Simulation summary

1. InSnF5 in Immm: hybrid DFT (HSE06) calculated band gap 3.64 eV
2. RbAuI6 in P-1: r2SCAN+rVV10 volume 40.9 Å³ per atom
3. TiGaGe in Cmcm: DFT (r2SCAN) reflectance (450 nm) 51 %, reflectance (550 nm) 53 %, reflectance (633 nm) 51 %, reflectance (650 nm) 51 %
4. C18H17FN2O in P-1: r2SCAN+rVV10 mean electron mass 8.00 electron masses
5. Hf6FeTe2 in P-62m: DFT (r2SCAN) magnetisation 0.038 T, spin polarisation at Fermi level -8 %
6. LaCu9Ag2 in R-3m: DFT (r2SCAN) mean Bader charge (La) 1.47 e, mean Bader charge (Cu) -0.15 e, mean Bader charge (Ag) -0.08 e
7. Sc11Ni4Al9 in Cmmm: DFT (r2SCAN) shear modulus 58.2 GPa, Young's modulus 144 GPa, Poisson ratio 0.24, density 3.75 g/cm³, hydrostatic bulk modulus 92.0 GPa, universal anisotropy index 0.41
8. MgMoFe4 in F-43m: DFT (r2SCAN) wavelength (dip in reflectance) 650 nm, reflectance (dip in reflectance) 53 %
9. Ba2Pd4PtBi3 in P-4m2: r2SCAN+rVV10 interband ε2 (3 eV) 7.6, interband ε2 (5 eV) 6.4
10. BaEuVO4 in C2: hybrid DFT (HSE06) sizes of the largest moments within atomic spheres (Eu) 6.50 μB, sizes of the largest moments within atomic spheres (V) 1.25 μB
11. BiGa2RuO8 in Cmmm: DFT (r2SCAN) bulk modulus 203 GPa
12. Nb2WMo2 in Cmcm: DFT (r2SCAN) resistivity times mean free path along worst axis 11.5 ×10⁻¹⁶ Ω m²